We ran r2SCAN molecular dynamics on the recoil ejection of Mo from the surface of initially clean Mo(100) with 5.1 S atoms added per nm² (out-of-plane outward kick to Mo, recoil energy 7.681 eV, surface bonds 9 Mo-Mo and 2 Mo-S, 1.06 Å below the highest atom, 0.79 nm² cell, T 0 K, one MD run) and found that its restoring force on Mo at 149.39 fs is 0.90 eV/Å, its restoring force on Mo at 196.1 fs is 0.31 eV/Å and its restoring force on Mo at 251.31 fs is 0.14 eV/Å.